Calculations on gold in an interstitial position (Au_{i}) in w-aluminum nitride (in the q = +1 charge state) with GGA-PBEsol yield a distance from Au to N (the nearest N) of 1.96 Å, a distance from Au to N (the 2nd nearest N) of 2.08 Å, a distance from Au to Al (the nearest Al) of 2.24 Å and a distance from Au to Al (the 2nd nearest Al) of 2.37 Å.